AlTi2O5 (aluminum titanium oxide) (Cmc2_1) by r2SCANh => calculated least direct gap 1.13 eV, density 3.89 g/cm³, energy above competing phases 28 meV/atom
Pt2SeS (P-4m2) by HSE06 => calculated least direct gap 1.47 eV
GaInAg2Te2Se2 (C2) by HSE06 => calculated least direct gap 1.14 eV
Ga4AsP3 (Amm2) by r2SCAN+rVV10 => calculated least direct gap 1.69 eV
BiNdO2Cl2 (P4mm) by HSE06 (remark: 4f levels left out) => calculated least direct gap 3.92 eV
Ba2ZnTeO6 (Fm-3m) by r2SCAN => calculated least direct gap 1.56 eV
SrMg2As2 (strontium magnesium arsenide) (P-3m1) by HSE06 => calculated least direct gap 2.32 eV
ScCa2SbO6 (P2_1/c) by HSE06 => calculated least direct gap 5.98 eV, calculated band gap with spin-orbit coupling 5.79 eV
ZnInGaTe4 (zinc indium gallium telluride) (I-4) by HSE06 => calculated least direct gap 1.84 eV
RaSi2O5 (C2/c) by HSE06 => calculated least direct gap 6.26 eV
InAlTe2 (indium aluminum telluride) (I4/mcm) by r2SCAN+rVV10 => calculated least direct gap 0.10 eV
Sc2Ti2O7 (scandium titanium oxide) (C2/m) by HSE06 => calculated least direct gap 5.59 eV
tristrontium aluminate (I4/mmm) by HSE06 => calculated least direct gap 3.90 eV, calculated band gap with spin-orbit coupling 3.68 eV, density 4.85 g/cm³, energy above competing phases 56 meV/atom [experimental value: Sr3Al2O6 (Pa-3): band gap = 6.3 eV]
Bi3ScSe6 (bismuth scandium selenide) (P2_1/m) by HSE06 => calculated least direct gap 1.38 eV
zircon-type dysprosium orthoarsenate by HSE06 (remark: 4f levels left out) => calculated least direct gap 6.08 eV, calculated band gap with spin-orbit coupling 6.07 eV
AgHg2AlSe4 (I-42m) by r2SCAN+rVV10 => calculated least direct gap 0.43 eV